Calculated properties

harmonic transition-state theory on optB88-vdW//rev-vdW-DF2 gives the reaction AlI3* → AlI2* + I* on Al/Ni-terminated NiAl(110) precovered with 3.7 (Cp) per nm² (1.64 nm² cell) (remark: the same calculation in rev-vdW-DF2 missed its lab check on clean surfaces' barriers; an adsorbed state may be short-lived; it may split as it lands; the barrier may be too high, as the path starts above the reactants' lowest state; the saddle has no imaginary mode on a rigid slab; may be too fast, as any rise to the separated fragments isn't counted) a log10 of the forward rate constant in s⁻¹ (200 °C) of -4.8, a log10 of the forward rate constant in s⁻¹ (300 °C) of -1.8 and a log10 of the forward rate constant in s⁻¹ (400 °C) of 0.3.

HSE06-D3(BJ)//r²SCAN+rVV10 with a CCSD(T) cluster correction predicts that the etch step (*Ge)2(*GeH)Ge(OH) + HBr(g) → (*Ge)2(*GeH)GeBr + H2O(g) (HBr replacing OH) on slab of Ge(100)-(2×1) with one OH and one H bonded to every dimer, OH lining one side of the row and H the other (at the Ge that starts bonded to O at 1.80, Ge at 2.44, Ge at 2.45 and Ge at 2.52 Å, whose 1.80 Å bond breaks, 1.28 nm² cell) (remark: r2SCAN+rVV10 missed its lab check on barriers; a higher saddle may lie on the way; the saddle covers only a later part of the step; the saddle covers only part of the step) has a reverse barrier (from the adsorbed products) of 0.83 eV.

r²SCAN predicts that a germanium-site vacancy paired with gallium on the silicon site (VGe–GaSi) in zinc-blende GeSi (an ordered alloy, net spin 0 μB at charge +1 and 1 μB at charge 0) (remark: the same atoms are lower as another defect; one charge would lose its carrier to a band; such energies were too low in their lab check) has a vertical emission energy if radiative (electron capture at charge +1) of 0.75 eV.

r²SCAN ΔSCF on HSE06 geometries gives an O atom (bonded to 3 Hf at 1.99 to 2.27 Å; 3.3 Å from the defect's centre; 4.3 Å into the amorphous Hf0.5Zr0.5O2 from the interface) at interstitial H (charge -2; spin moment 1 μB; 4.5 Å into the amorphous Hf0.5Zr0.5O2 from the interface) in a stack of a-Hf0.5Zr0.5O2-coated a-SiO2 (remark: atoms' shifts narrowly missed their lab check; one small model of the interface; the mean of any spin-split line; includes a wider rearrangement of the stack) a core-level O 1s binding-energy shift (relative to the same atom without the defect) of -0.33 eV.

r²SCAN+rVV10 gives the reaction Nb-O + HCl → Nb-Cl + H-O of one molecule with one Nb-O bond in amorphous Nb2O5 (mean over 2 typical bonds) (remark: this method missed its lab check on reaction energies; a learned potential made the glass; the search is unsure in glasses with a metal; many such bonds gave no path; at some sites the attacked bond doesn't fully break; at some sites it includes a lasting rearrangement of the glass) a reaction energy (from the free gas and the empty glass, negative if favourable) of 0.08 eV.

PBEsol ΔSCF on r²SCAN+rVV10 geometries predicts that a surface Mg atom (bonded to 5 O, and to F of the adsorbate; 0.3 Å above the adsorbate-free surface's top heavy atom) beside reacted XeF2 (split into Xe (with no bond to the surface) and 2 × F (on Mg)) on pristine MgO(100) (coverage 0.71 per nm²) (remark: its lab check passed, but had no case like this; other products may be lower) has a core-level Mg 2p3/2 binding-energy shift (relative to the substrate's own line) of 0.74 eV.

HSE06-D3(BJ)//r²SCAN+rVV10 gives the etch step (*N)3Si(NH2) + HF(g) + HF(g) → (*N)3SiF + HF(g) + NH3(g) (HF replacing NH2, with a second HF as the proton's relay) on amorphous Si3N4 with 4.3 NH2 and 4.3 NH per nm² (at a site where one Si atom starts bonded to N at 1.73, N at 1.73, N at 1.79, N at 1.79 Å, 1.16 nm² cell) (remark: r2SCAN+rVV10 missed its lab check on barriers; a higher saddle may lie on the way; its edge-sharing tetrahedra may be unusually reactive; one patch of a glass that a learned potential made; one site of one small amorphous model; the saddle covers only a later part of the step; the surface is metastable, as it has a lower form) an activation barrier (from the adsorbed state) of 0.81 eV, a transition-state energy (relative to the separated reactants) of -0.95 eV and an overall barrier (largest rise from any state to a later one, desorption included) of 0.94 eV.

DD-PBE0 on r²SCAN+rVV10 geometries gives a rutile TiO2 supercell (16 formula units) with 1 Y and 1 Sb substituting for Ti atoms (lowest arrangement found, stress-free, space group Cm) (remark: not checked against measurements; the rutile cell can't hold a distortion that may lower it) a computed band gap of 3.12 eV.

binary-encounter-Bethe (BEB) theory on G0W0 levels//ωB97X-D3(BJ) gives gaseous SnMe3(NH2) (name: amidotrimethyltin) (remark: this method missed its lab check) a peak total electron-impact ionization cross section of 16.9 Å².

rev-vdW-DF2 gives solid C8H18S2Te (SMILES CC(C)(C)S[Te]SC(C)(C)C) (molecular crystal, space group C2/c, 2 formula units per primitive cell) a density of 1.729 g/cm³, a lattice constant along the unique axis of 10.093 Å and a lowest optical phonon wavenumber at Γ of 37 cm-1.

ωB97M-V//ωB97X-D3(BJ) predicts that the gas-phase reaction MoCp2 + Si(OOH)(OSiH3)3 → MoH(OOSi(OSiH3)3)Cp2 (second reactant: a molecular model of a hydroperoxide; surface modeled: silica) (remark: not checked against measurements) has an activation enthalpy at 298 K (from separated reactants, singlet path) of 16.5 kJ/mol.

RPBE//r²SCAN+rVV10 gives the removal of one surface atom as Ir(g) on initially bare Ir(100), after adsorbing 3.4 S per nm² (1.18 nm² cell) (remark: not checked against measurements; an upper bound) a removal energy (at the easiest site found, with any ligands taken from the surface) of 6.99 eV.

r²SCAN+rVV10 on rescaled rev-vdW-DF2 geometries predicts that atomic boron occupying a subsurface interstice of nickel/silicon-terminated NiSi(010) (axes b < a < c, 1.7 B atoms/nm², most stable site up to 2.15 Å deep) (remark: the same calculation in rev-vdW-DF2 missed its lab check on pure metals; a host atom moved far off its site; metastable, as a structure with a displaced host atom lies over 1 eV lower) has an absorption energy (B taken from gaseous BH3 minus 3/2 H2, negative if exothermic) of 0.42 eV and an energy relative to B on the surface of 0.89 eV.

harmonic transition-state theory on optB88-vdW//rev-vdW-DF2 gives the reaction Ru(acac)2(CO)2* → Ru(acac)2(CO)* + CO* on Al-terminated RuAl(100) precovered with 14.9 Al per nm² (1.61 nm² cell, acac: acetylacetonate) (remark: the same calculation in rev-vdW-DF2 missed its lab check on clean surfaces' barriers; the program warned about an electronic state; an adsorbed state may be short-lived; the layer is metastable; may be too fast, as any rise to the separated fragments isn't counted) a log10 of the forward rate constant in s⁻¹ (200 °C) of 3.3, a log10 of the forward rate constant in s⁻¹ (300 °C) of 5.1 and a log10 of the forward rate constant in s⁻¹ (400 °C) of 6.3.

r²SCAN+rVV10 on rev-vdW-DF2 geometries gives an ordered monolayer of the thiol C6H5F9S (R-SH → RS* + ½ H2, R = 1H,1H,2H,2H-perfluorohexyl) on clean TiN(100) (2.8 molecules per nm², 1 per cell) (remark: not checked against measurements) a reaction energy per molecule (from the uncoated surface and the gas, negative if favourable) of -1.84 eV and a work function of the uncoated surface of 2.80 eV.

r²SCAN on HSE06 geometries gives a substitutional zinc impurity paired with a substitutional tellurium impurity (ZnSi–TeSi) in diamond cubic Si (space group No. 227) (charge +1, spin 1/2, about Cs symmetry, nucleus: Si with 4 Si at 2.36 to 2.37 Å, 3.8 Å from the atom with the most spin, mean of 2 alike) (remark: probably depends on the cell's size; the isotropic part lacks core polarization) an isotropic ²⁹Si hyperfine coupling a of -9.30 MHz and an axial ²⁹Si hyperfine coupling b (A∥ = a + 2b) of -3.71 MHz.

HSE gives vanadium on the silicon site paired with arsenic on the silicon site in 4H-CSi (space group No. 186) (4H polytype, charge +1, spin 1/2, on the hexagonal site of Si and the quasi-cubic site of Si, about Cs symmetry, nucleus: Si with 4 C at 1.87 to 1.89 Å, 3.11 Å from the atom with the most spin, mean of 2 alike) (remark: the isotropic part lacks core polarization) a principal ²⁹Si hyperfine value (smallest in size) of -9.30 MHz, a principal ²⁹Si hyperfine value (middle in size) of -9.86 MHz and a principal ²⁹Si hyperfine value (largest in size) of -11.9 MHz.

HSE06-D3(BJ)//r²SCAN+rVV10 with a CCSD(T) cluster correction predicts that the reaction O-H* + SiH2Me2 → O-SiHMe2* + H2 (first ligand exchange) on α-cristobalite SiO2(101) with a single-silanol density of 4.9 nm⁻² (1.63 nm² cell) (remark: not checked against measurements) has an adsorption energy before reaction (negative if bound) of -0.40 eV, a reaction energy (from the separated reactants to the separated products) of -1.31 eV, a reaction energy (from the separated reactants to the adsorbed products, before desorption) of -1.37 eV and a desorption energy of the gaseous product of 0.06 eV.

HSE predicts that N substituting for O near the interface of SiO2 on Si3N4 (1.4 Å into the amorphous SiO2 from interface 2, at a site bonded to 2 Si) (remark: one site in one model; this method missed its lab check) has an effective correlation energy U (charge 0) of 1.02 eV.

LAK on r²SCAN geometries gives an O vacancy holding one H (charge 0; as H on metal; the missing O was bonded to 2 In and 1 Ga; nearest metals Ga at 1.6 Å, In at 1.7 Å, Ga at 3.3 Å, In at 3.4 Å and Zn at 3.5 Å) in amorphous indium gallium zinc oxide with an atomic ratio of In:Ga:Zn = 2:1:2 (remark: not checked against measurements; a learned potential made the glass; it may ionize in a larger cell; this form is never the stable one in HSE06) a standard deviation of the whole ESR pattern from In, Ga and H hyperfine splittings of 676.0 mT, a standard deviation of the whole ESR pattern from In, Ga and H hyperfine splittings (without the nucleus that adds most) of 11.2 mT and a participation ratio of the spin (as a share of a cell of about 160 atoms) of 0.029.

HSE predicts that germanium on the zinc site (GeZn) in sphalerite (SZn) (net spin 0 μB at charge +2 and 1 μB at charge +1) has a transition level above valence band (+2/+1) of 1.67 eV and a transition level below conduction band (+2/+1) of 1.71 eV.

r²SCAN + one-dimensional multiphonon theory with HSE06 coupling gives a gallium-site vacancy paired with fluorine on the oxygen site (VGa–FO) in monoclinic Ga2O3 (on the Ga site with 4 O neighbours at a mean 1.84 Å and the O site with 3 Ga neighbours at a mean 1.91 Å, net spin 1 μB at charge -1 and 0 μB at charge -2, in a metastable form at charge -1) (remark: such values missed their lab check badly, and real capture can be far faster) a direct multiphonon capture cross-section at 300 K (electron capture at charge -1) of 4.5e-20 cm².

HSE predicts that Re on Ti's site in rutile TiO2 (space group P42/mnm) (net spin 3 μB at charge 0 and 4 μB at charge -1) (remark: the spin is unsure; depends on the cell's size) has a transition level above valence band (0/-1) of 3.12 eV and a transition level below conduction band (0/-1) of 0.30 eV.

HSE06-D3(BJ)//r²SCAN+rVV10 gives the ligand transfer F* + B(OCH3)3 → OCH3* + BF(OCH3)2, which hands OCH3 to a top Zn atom (originally bonded to 4 F and 1 O) on fluorinated wurtzite ZnO(10-10), with 11.9 F per nm² (1.34 nm² cell) (remark: r2SCAN+rVV10 missed its lab check on barriers; a higher saddle may lie on the way; a lower path may exist; the surface is metastable, as it has a lower form) an activation barrier (from the adsorbed state) of 0.91 eV and an overall barrier (largest rise from any state to a later one, desorption included) of 1.06 eV.